Simulation summary

Compound	Space group	System	Method	Result
ZrNbGa	I4/mmm	Cd substituting for Ga, 1 in 10	DFT (r2SCAN)	DOS near E$_F$ (about ±0.4 eV) 0.761 states/eV per atom
trigonal Cu$_7$Ni$_5$	P3m1	-	DFT (LDA)	DOS near E$_F$ (about ±0.4 eV) 0.965 states/eV per atom; spin polarisation in the vicinity of the Fermi level -27.42 %; maximum spin magnetic moment on a single atom 0.422 Bohr magnetons